First-principles data

C₄Hf₃Ta [Pm3̄m, no. 221] / r²SCAN / current spin polarization P (majority minus minority): 0.00 % / lowest intraband plasma frequency over all polarization directions: 5.33 eV / free-carrier plasma frequency along the direction where it is highest: 5.33 eV / ρλ product: 15.0 10⁻¹⁶ Ω m² / ρλ figure of merit along the optimum axis: 15.0 10⁻¹⁶ Ω m² / highest ρλ among the transport axes: 15.0 10⁻¹⁶ Ω m²
MgNi₂Sb [Fm3̄m, no. 225] / r²SCAN / crystallographic density Dx: 7.67 g cm⁻³ / energy above the lowest-energy combination of other phases: 127 meV/atom / E_coh: 3.59 eV/atom / N(EF): 0.39 per eV per atom